r²SCAN+rVV10 predicts that K3SbSe4 (space group R3c) (remark: without LO-TO splitting) has a top optical phonon of 260 cm⁻¹. r²SCAN + spin-orbit coupling predicts that CB electrons in Mg3Yb4H14 (space group P-62m) (remark: The undoped crystal's own electrons and holes change the coefficient by 10 μV/K or more up to 10¹⁸ per cm³ at 300 K, up to 10²⁰ at 600 K and up to 10²⁰ at 900 K, and the second set's often at heavier doping and lower temperature too. Those values hang on the gap, and on giving electrons and holes the same relaxation time. r2SCAN usually makes a gap too narrow. HSE06 gives these bands a gap of 1.83 eV) has a Seebeck coefficient at 900 K (doping 1e+18 per cm³) of -238 μV/K, a Seebeck coefficient at 900 K (doping 1e+19 per cm³) of -237 μV/K, a Seebeck coefficient at 900 K (doping 1e+20 per cm³) of -229 μV/K and a Seebeck coefficient at 900 K (doping 1e+21 per cm³) of -163 μV/K.